Computed values

Q: What does BEEF-vdW give for a neutral aluminum vacancy (VAl) in Ca6Al2O [C2/m] (36 atoms/cell)?
A: The DOS within ~0.4 eV of E_F is 0.681 states/eV per atom.

Task: estimate the PBEsol result for a neutral Al vacancy (site 1 of 2) in HfZr2Rh2NiAl3 [Cm] (27-atom cell).
Answer: DOS within ~0.4 eV of E_F 0.583 states/eV per atom

Q: What does HSE06 give for Co5GaB2 [Immm] (remark: doubtful: it relaxed to a cell whose proportions differ from the given one's by over 8%)?
A: The DOS within ~0.4 eV of E_F is 0.179 states/eV per atom, the spin polarisation near the Fermi level is 3.75 % and the max. atomic spin moment m_s is 2.169 μB.

Q: What does HSEsol give for ordered W0.5Mo0.5Ni [P4/mmm]?
A: The DOS within ~0.4 eV of E_F is 0.660 states/eV per atom.

Q: What does PBEsol give for an arsenic-for-germanium substitution (AsGe) in ordered RuGe0.25Si0.75 [P4/mmm] (1 in every 4 substituted)?
A: The DOS within ~0.4 eV of E_F is 0.212 states/eV per atom.

Q: What does vdW-DF3-opt1 give for a chlorine-for-carbon substitution (ClC) in MAX-phase Ti2GaC (1 in every 8 substituted)?
A: The DOS within ~0.4 eV of E_F is 0.444 states/eV per atom.

Q: What does MS-PBEl give for a bismuth-for-niobium substitution (BiNb) in Nb2C [P-3m1] (1 in every 18 substituted)?
A: The DOS within ~0.4 eV of E_F is 0.396 states/eV per atom.

Q: What does r²SCAN+rVV10 give for neutral interstitial sulfur (S_i) in ordered PtS1.25Te0.75 [Pm] (24 atoms/cell)?
A: The DOS within ~0.4 eV of E_F is 0.200 states/eV per atom.

Q: What does HSE06 give for Ag substituting for Fe in FeSi [Pm-3m] (3.7% Ag) (remark: doubtful)?
A: The DOS within ~0.4 eV of E_F is 0.126 states/eV per atom.

Q: What does PBEsol give for edgarite (Nb3FeS6)?
A: The DOS within ~0.4 eV of E_F is 0.378 states/eV per atom, the spin polarisation near the Fermi level is 4.56 % and the max. atomic spin moment m_s is 0.542 μB.
When it is measured, the ordered moment is 3.8 μB (for Fe, 4.2 K).

Task: estimate the LDA result for Ta6FeRu [C2/m].
Answer: DOS within ~0.4 eV of E_F 0.736 states/eV per atom

Q: What does PBEsol give for a neutral Ni-on-Ru antisite in RuNiCu2Al4 [Amm2] (32-atom cell)?
A: The DOS within ~0.4 eV of E_F is 0.331 states/eV per atom.

Task: estimate the TM result for a neutral aluminum vacancy (VAl) (site 1 of 2) in Ag2Al [Cm] (36 atoms/cell).
Answer: DOS within ~0.4 eV of E_F 0.294 states/eV per atom

Task: estimate the r2SCAN result for TaHg3 [Pm-3m].
Answer: DOS within ~0.4 eV of E_F 0.401 states/eV per atom

Task: estimate the LDA result for a gallium-for-zinc substitution (GaZn) (site 2 of 2) in BaPdZn2 [R3m] (1 in every 16 substituted).
Answer: DOS within ~0.4 eV of E_F 0.524 states/eV per atom

Q: What does HSE06 give for La3Rh18Ga2Si10 [C2] (middle pair)?
A: The DOS within ~0.4 eV of E_F is 0.276 states/eV per atom.

Task: estimate the optB88-vdW result for Sc2Mn3Fe [P63/mmc].
Answer: DOS within ~0.4 eV of E_F 1.177 states/eV per atom, spin polarisation near the Fermi level 2.92 % and max. atomic spin moment m_s 1.222 μB

Q: What does PBEsol give for a vanadium-for-indium substitution in D019 Ni3In (1 in every 6 substituted) (remark: doubtful: the average over energy may be far from the value at the Fermi level itself, and can even change the other way)?
A: The DOS within ~0.4 eV of E_F is 1.181 states/eV per atom.

Task: estimate the r²SCAN+D3(BJ) result for Hf substituting for Ta (site 2 of 2) in 4Hb-TaSe2 [P63/mmc] (1 in 12).
Answer: DOS within ~0.4 eV of E_F 0.527 states/eV per atom

Q: What does r2SCAN give for YScAg4 [Cmmm]?
A: The DOS within ~0.4 eV of E_F is 0.392 states/eV per atom.

Q: What does PBEsol give for Er substituting for Ce in CeMnNi4 [F-43m] (1 in 4)?
A: The DOS within ~0.4 eV of E_F is 1.139 states/eV per atom, the spin polarisation near the Fermi level is -44.86 %, the net spin magnetization integrated over the cell is 22.84 μB and the max. atomic spin moment m_s is 3.785 μB.

Task: estimate the PBEsol result for a magnesium-for-platinum substitution (MgPt) in PtCu3 [Pm-3m] (1 in every 8 substituted).
Answer: DOS within ~0.4 eV of E_F 0.363 states/eV per atom

Task: estimate the HSE06 result for a neutral titanium-on-hafnium antisite defect (TiHf) in ordered Hf0.5Ti1.5C [P-3m1] (36 atoms/cell).
Answer: DOS within ~0.4 eV of E_F 0.539 states/eV per atom

Q: What does HSE06 give for a neutral silver-on-selenium antisite defect (AgSe) in Pd2AgSe4 [Fd-3m] (56 atoms/cell)?
A: The DOS within ~0.4 eV of E_F is 0.377 states/eV per atom.

Task: estimate the BEEF-vdW result for a neutral aluminum vacancy (VAl) in LaTi2AlO6 [Pmc21] (40 atoms/cell).
Answer: DOS within ~0.4 eV of E_F 0.428 states/eV per atom

Task: estimate the r2SCAN result for Ti2Co3NiSiGe3 [P1].
Answer: DOS within ~0.4 eV of E_F 0.708 states/eV per atom and ΔE_mix vs. C222 Ti2Co3NiSi4 and C222 Ti2Co3NiGe4 0.627 meV atom⁻¹

Q: What does HSE06+D3(BJ) give for a neutral sulfur vacancy (VS) (next to 3 Ta) in Hf2TaS2Se4 [P3m1] (36 atoms/cell)?
A: The DOS within ~0.4 eV of E_F is 0.116 states/eV per atom.

Task: estimate the SG4 result for AgAu7CuSn2 [Cm].
Answer: DOS within ~0.4 eV of E_F 0.326 states/eV per atom

Task: estimate the LDA result for Ca2Pd3Pt3Al4 [Cmmm] (remark: doubtful).
Answer: DOS within ~0.4 eV of E_F 0.263 states/eV per atom

Q: What does rMGGAC give for A15 Ta3Au?
A: The DOS within ~0.4 eV of E_F is 1.055 states/eV per atom.

Task: estimate the r2SCAN result for TaIrCu2Ni2 [Imm2].
Answer: DOS within ~0.4 eV of E_F 0.704 states/eV per atom and ΔE_mix vs. F-43m TaIrCu4 and F-43m TaIrNi4 20.75 meV atom⁻¹

Task: estimate the BLYP result for a platinum-for-nickel substitution (PtNi) in ZrNiSi [P4/nmm] (1 in every 8 substituted).
Answer: DOS within ~0.4 eV of E_F 0.616 states/eV per atom